Simulation summary

We ran PET-OMat-S (machine-learned potential) on InNi4Y (space group F-43m, No. 216) and found that its volume per atom is 14.5 A^3/atom.

When OsSrBaH6 (space group F-43m, No. 216) is calculated with PET-OMat-S+D3(BJ) (machine-learned potential), the Hill-averaged shear modulus G_H is 21.72 GPa, the isotropic Young's modulus in the Voigt–Reuss–Hill (VRH) scheme is 56.41 GPa, the highest phonon frequency at q = 0 for the cell used in the calculation is 1871 cm-1, the Ba2OsH6–Sr2OsH6 mixing energy (Fm-3m endmembers as reference) is 15.05 meV/atom, the isotropic Poisson ratio (VRH) is 0.299 and the speed of sound (longitudinal, polycrystalline) is 3.582 km s⁻¹.

When LiCd2AlSe4 (space group I-4) (at 2 GPa) is calculated with HSE, the calculated bandgap energy is 2.81 eV.

When NbNi2Si2 (space group I4/mmm) is calculated with N12, the ΔH_f is -0.82 eV atom⁻¹.

When AlCs2H5 (space group P4/mmm, No. 123) is calculated with PET-OMAD-S (machine-learned potential) (remark: without LO-TO splitting), the highest optical phonon frequency at Γ is 1469 cm-1.

We ran HISS+SOC on Nb2Pt (space group I4/mcm) (+0.8% biaxial strain in the (001) plane) and found that its density of states within about 0.2 eV of the Fermi energy is 0.544 states/eV per atom, its total energy per atom referenced to zero strain is 3.571 meV/atom and its average in-plane stress (σ_xx + σ_yy)/2 (tensile > 0) is 4.069 GPa.

We ran DFT-LDA on GaInPAs (space group Pmm2, No. 25) (uniaxial [001] strain of -3.6%, laterally clamped) and found that its calculated E_g^dir is 0.557 eV.

When VSi (space group P2_13, No. 198) is calculated with r²SCAN, the density of states within about 0.2 eV of the Fermi energy is 0.447 states/eV per atom.

We ran GGA-PBEsol on InZnLaSr (space group F-43m, No. 216) and found that its minimum optical phonon frequency ω_min at the Γ point (imaginary modes negative) is 74.58 cm-1, its λ_ep is 0.583 and its mean free path l_e of conduction electrons at 300 K is 5.635 nm.

We ran GAM on NiLaON (space group Pmmm, No. 47) and found that its calculated bandgap energy is 0.00 eV.

When SnSb4Te7 (space group P-3m1, No. 164) is calculated with PBE0 (remark: doubtful), the calculated E_g^dir is 0.920 eV.

When TlMoOCl4 (space group C2, No. 5) (biaxial ε_∥ = -1.5%, (100) plane) is calculated with vdW-DF-C09, the net spin moment is 0.14 μB per atom.